Within DFT (r2SCAN), Gd4BiSbO4 (Pmmn) (2 + 2 superlattice) is found to have a polycrystalline P-wave velocity of 3.825 km/s, a polycrystalline shear wave velocity of 2.057 km/s and a Debye temperature (elastic) of 249.6 K.
As measured, HgS (cinnabar, P3121) has a longitudinal speed of sound of 2.4 km/s and a transverse speed of sound of 1.27 km/s. As measured, HgS (phase not stated) has a Debye temperature of 152 K (calorimetric, extrapolated to 0 K). Within SG4, β-HgS is found to have a polycrystalline P-wave velocity of 3.253 km/s, a polycrystalline shear wave velocity of 1.433 km/s and a Debye temperature (elastic) of 163.7 K.
As measured, ZnSe (F-43m) has a longitudinal speed of sound of 4.58 km/s, a transverse speed of sound of 2.46 km/s and a Debye temperature of 270 K (cubic, single crystal). Within DFT-PBEsol, zinc-blende ZnSe (F-43m) is found to have a polycrystalline P-wave velocity of 4.407 km/s, a polycrystalline shear wave velocity of 2.321 km/s and a Debye temperature (elastic) of 274.1 K.
Experiment gives PbS (Fm-3m) a longitudinal speed of sound of 3460 m/s (NaCl type), a transverse speed of sound of 1910 m/s (NaCl type) and a Debye temperature of 227 K (200 K, calorimetric). Within GAM, galena (PbS) is found to have a polycrystalline P-wave velocity of 3.476 km/s, a polycrystalline shear wave velocity of 2.012 km/s and a Debye temperature (elastic) of 217.1 K.
rock salt YN (#225) was studied in DFT (r2SCAN), where its polycrystalline P-wave velocity equals 7.654 km/s, its polycrystalline shear wave velocity equals 4.696 km/s and its Debye temperature (elastic) equals 630.3 K.
Experiment gives CdSe (P63mc) a longitudinal speed of sound of 3.86 km/s (300 K), a transverse speed of sound of 1.54 km/s (300 K) and a Debye temperature of 180 K. zinc-blende CdSe (F-43m) was studied in vdW-DF3-opt2, where its polycrystalline P-wave velocity equals 3.504 km/s, its polycrystalline shear wave velocity equals 1.599 km/s and its Debye temperature (elastic) equals 174.6 K.
Within PET-OMat-S (machine-learned potential), MgCoNiIn (F-43m) is found to have a polycrystalline P-wave velocity of 4.862 km/s, a polycrystalline shear wave velocity of 2.512 km/s and a Debye temperature (elastic) of 343.0 K.
MnIr2Co (#123) was studied in r²SCAN+rVV10 (remark: doubtful), where its polycrystalline P-wave velocity equals 5.094 km/s, its polycrystalline shear wave velocity equals 2.895 km/s and its Debye temperature (elastic) equals 406.0 K.